DFT results

Q: What does DFT-PBEsol give for M'-YTaO4 (P2/c) (-2.25% biaxial strain in the (001) plane, other dimensions held)?
A: The avg. in-plane stress (+ = tension) is -9.091 GPa.